Calculated properties

When iPrOH adsorbed on bare Rh(111) (molecularly adsorbed at 1.01 per nm²) is calculated with r²SCAN+rVV10, the shortest bond from adsorbate O to surface Rh is 2.22 Å, the maximum adsorption-induced C–O bond length change is 0.029 Å, the maximum adsorption-induced C–H bond length change is 0.010 Å and the maximum adsorption-induced O–H bond length change is 0.010 Å.